Computed values

monoclinic Ba3SnN in P2_1/c, temperature: 300 by Boltzmann equation in the hybrid HSE06 => mode-averaged phonon linewidth normalized by frequency at 300 K with the HSE06 hybrid functional 5.4 %, wave-like tunneling fraction of κL at 300 K from the Boltzmann transport equation with HSE06 29.77 %
monoclinic Cu2GeTe2Se in Cc, temperature: 300 by Boltzmann equation in the hybrid HSE06 => mode-averaged phonon linewidth normalized by frequency at 300 K with the HSE06 hybrid functional 2.4 %, wave-like tunneling fraction of κL at 300 K from the Boltzmann transport equation with HSE06 3.59 %
trigonal Ge5Te6 in P-31c, temperature: 300 by Boltzmann equation in the hybrid HSE06 => mode-averaged phonon linewidth normalized by frequency at 300 K with the HSE06 hybrid functional 7.6 %, wave-like tunneling fraction of κL at 300 K from the Boltzmann transport equation with HSE06 44.72 %
CuGeAsTe in Pmn21, temperature: 300 by Boltzmann equation in the hybrid HSE06 => mode-averaged phonon linewidth normalized by frequency at 300 K with the HSE06 hybrid functional 1.1 %, wave-like tunneling fraction of κL at 300 K from the Boltzmann transport equation with HSE06 0.76 %
tetragonal LaEuAlO4 in I4mm, temperature: 300 by Boltzmann equation in the hybrid HSE06 => mode-averaged phonon linewidth normalized by frequency at 300 K with the HSE06 hybrid functional 2.4 %, wave-like tunneling fraction of κL at 300 K from the Boltzmann transport equation with HSE06 4.35 %
AgMoO2(AsO4) in P212121 by Boltzmann equation in the hybrid HSE06 => mode-averaged phonon linewidth normalized by frequency at 300 K with the HSE06 hybrid functional 9.1 %
orthorhombic KAsO3 in P2_12_12_1 by Boltzmann equation in the hybrid HSE06 => mode-averaged phonon linewidth normalized by frequency at 300 K with the HSE06 hybrid functional 39.3 %